Computed values

Ru(0001) with one hcp-bound O atom per four top-layer Ru atoms (2×2 periodicity), Sn atom (bonded to 4 N, and to 2 Ru of the surface) of intact adsorbed Sn(NMe2)4, coverage 0.99 per nm² / PBEsol ΔSCF on r2SCAN+rVV10 geometries (remark: not checked against measurements; at best metastable, as a reacted form is lower; a bond of the surface opens) / core-level Sn 3d5/2 binding-energy shift (relative to Sn bonded to 4 N in gaseous Sn(NMe2)4, after adding the adsorbate-free surface's work function): -1.03 eV